DFT results

CaSe(100)/AgInSe$_{2}$(101)
functional: r2SCAN+rVV10
interfacial work of separation: 0.36 J m⁻²
minimum atom–atom distance between film and substrate: 2.77 Å
interface dipole barrier: -1.03 eV

GaP(110)/PbS(100) heterojunction
functional: r2SCAN+rVV10 with HSE06 band edges
ΔE$_{v}$ (GaP relative to PbS): -0.39 eV

RhSi on H-terminated diamond(110)
functional: r2SCAN with HSE06 band edges
remark: this method failed its lab check
electron injection barrier: 4.91 eV
hole injection barrier: 0.39 eV

HfGeTe$_{4}$(010)/cubic GaN(110) heterojunction
functional: r2SCAN+rVV10 with HSE06 band edges
ΔE$_{v}$ (HfGeTe$_{4}$ relative to GaN): 1.80 eV
ΔE$_{c}$ (HfGeTe$_{4}$ relative to GaN): -0.55 eV

Se-doped Er$_{3}$Si$_{5}$(11-21)/Si(001) interface (Se on Si site), 1.69·10¹⁴ at./cm²
functional: r2SCAN
remark: another sort of site lies lower; a lone dopant may differ; an idealized interface; this method failed its lab check
site energy w.r.t. the main interface site (substitutional, bulk-like Si): 2.60 eV
relative energy (Si site in the 7th atomic layer of Si vs. main interface site): 2.56 eV
energy at the substitutional site in the third Si atomic layer relative to the main interface site: 1.86 eV
energy of the substitutional solute in the first atomic layer on the Si side, relative to the primary interface site: 0.72 eV
relative energy when substituting for Si in the first Er$_{3}$Si$_{5}$ atomic layer (main interface site = 0): 0.00 eV
energy change on moving from the main interface site to an interstitial site in the interface: -0.12 eV

Ba0.5Ca0.5SnO3/BiGa0.5Lu0.5O3 on PbZrO3(001)
functional: a dielectric-dependent hybrid+SOC
ΔE$_{v}$ (Ba$_{0.5}$Ca$_{0.5}$SnO$_{3}$ relative to BiGa$_{0.5}$Lu$_{0.5}$O$_{3}$): -1.059 eV
calculated E$_{g}$(Ba$_{0.5}$Ca$_{0.5}$SnO$_{3}$): 3.672 eV
calculated E$_{g}$(BiGa$_{0.5}$Lu$_{0.5}$O$_{3}$): 3.902 eV

F-43m BN(110) on C2/m SrBi2O4(100)
functional: r2SCAN+rVV10
interfacial work of separation: 0.65 J m⁻²
minimum atom–atom distance between film and substrate: 1.54 Å
interface dipole barrier: 2.29 eV

Ag(100)/SnS$_{2}$ monolayer contact
functional: r2SCAN+rVV10 with HSE06 band edges
remark: this method failed a lab check: a barrier's change between two contacts, against spectra
electron injection barrier: 0.142 eV
hole injection barrier: 2.321 eV